Computed values

| compound | space group | method | lowest optical phonon at the zone centre (negative if imaginary) [cm⁻¹] |
|---|---|---|---|
| CaSrSn2O6 | #38 | MACE-MPA-0+D3(BJ) (machine-learned potential) | -92.31 |